{"compound": "Cl at the Σ9 (221)[1-10] symmetric tilt grain boundary in bcc Mo", "system": "substituting for Mo, 3.36 solute atoms per nm²", "method": "PBEsol + Landauer transport", "remark": "the same calculation in r2SCAN missed its lab check on pure metals' clean boundaries; may not be converged", "solute-induced increase in specific grain boundary resistance [fΩ m²]": 0.429, "RA product [fΩ m²]": 1.28, "average electron reflection coefficient [%]": 61.2, "Landauer conductance divided by cross-sectional area [×10¹⁵ S/m²]": 0.4800}
{"compound": "Ta at the Σ9 (221)[1-10] symmetric tilt grain boundary in fcc Cu", "system": "substituting for Cu, 5.21 solute atoms per nm²", "method": "LAK + Landauer transport", "remark": "the same calculation in r2SCAN missed its lab check on pure metals' clean boundaries; the solute changed the boundary's structure; may not be converged", "solute-induced increase in specific grain boundary resistance [fΩ m²]": 0.452, "RA product [fΩ m²]": 0.707, "average electron reflection coefficient [%]": 44.6, "Landauer conductance divided by cross-sectional area [×10¹⁵ S/m²]": 0.6312}
{"compound": "Cu at the (10-13)[1-210] symmetric tilt grain boundary in hcp Ru", "system": "dopant on Ru site, 4.5 dopant atoms/nm²", "method": "PBEsol + Landauer transport", "remark": "the same calculation in r2SCAN missed its lab check on pure metals' clean boundaries; may not be converged", "solute-induced increase in specific grain boundary resistance [fΩ m²]": 0.172, "RA product [fΩ m²]": 0.493, "average electron reflection coefficient [%]": 46.3, "Landauer conductance divided by cross-sectional area [×10¹⁵ S/m²]": 0.9400}
{"compound": "interstitial hydrogen impurity at the [1-10]-axis Σ9 (221) symmetric tilt boundary in RuAl (CsCl prototype)", "system": "segregant areal density 3.75 nm^-2", "method": "LAK + Landauer transport", "remark": "the same calculation in r2SCAN missed its lab check on pure metals' clean boundaries; may not be converged", "solute-induced increase in specific grain boundary resistance [fΩ m²]": 0.143, "RA product [fΩ m²]": 1.04, "average electron reflection coefficient [%]": 59.0, "Landauer conductance divided by cross-sectional area [×10¹⁵ S/m²]": 0.5650}